compound; case; functional; DOS within ~0.2 eV of E_F [states/eV per atom]
Sr2PdIn2; thin (001)-oriented layer, ≈11-Å-thick layer with the outermost In substituted by Sn, indices in the ordered crystal's lattice basis; HSE06 hybrid DFT; 0.392